[RPBE//rev-vdW-DF2] the reaction Pt(PF3)2* → Pt(PF3)* + PF3* on Pt(111) (remark: the barrier may be far too high, as the top wasn't joined to the reactant; no saddle, as the path falls straight to the products): energy of the proposed path's top above the adsorbed reactant = 0.54 eV